Calculated properties

Formula, Theory, Remark, Standard deviation across sites of the reaction energy ΔE for V_O (q = +2) + ½N2 → filled vacancy (q = -1) at EF = E_CBM [eV]
N_O in low-density a-InGaZnO4 (4.75 g/cm³), HSE06, "a learned potential made the glass; not checked against measurements, and a related check on crystals missed; the sites that gave a value needn't be typical", 0.59